DFT results

amorphous InGaZnO4 of low density (4.75 g/cm³), O atom (bonded to 2 Ga and 1 Zn; 2.98 Å from the defect) at an O vacancy holding one H (charge -1; as H on metal; the missing O was bonded to 2 Ga and 1 Zn; nearest metals Zn at 1.7 Å, Ga at 1.7 Å, Ga at 2.9 Å, Ga at 3.5 Å and In at 3.8 Å) / DFT-r2SCAN (remark: not checked against measurements; a learned potential made the glass; metals trap two of the electrons, and in HSE06 such forms are almost never as stable as charge +1; without the cell's charged background, about 0.2 eV higher per unit of positive charge; with the core hole its sign may differ) / O 1s binding energy shift without final-state effects, relative to the O average in the defect-free film: 0.16 eV / O 1s BE shift (initial state only, same atom, defective minus pristine): -0.05 eV